| Compound | Symmetry | Functional | Result |
|---|---|---|---|
| Ba2Pd3AuSb4 | #115 | r2SCAN+rVV10 | Sb 5s orbital occupancy per atom 1.7; centre of gravity of the occupied Sb 5s states with respect to the Fermi energy -9.48 eV; Sb 5p orbital occupancy per atom 3.8; centre of gravity of the occupied Sb 5p states with respect to the Fermi energy -3.11 eV |
| C9H7IN2O | P-1 | r2SCAN+rVV10 | energy separation between the two highest valence bands 0.00 eV |